compound	case	method	remark	mean Cl-Si ICOHP (added Cl bonded to 1 Si) [eV]	mean Cl-Si bond order ICOBI (added Cl bonded to 1 Si)
(2×1) Si(100) with H on every dimer atom, one each, plus 0.8 adsorbed HCl per nm²	1.18 nm^2 surface supercell	r²SCAN+rVV10	a rebuilt layer, which a real surface needn't reach; from a provisional projection	-6.89	0.87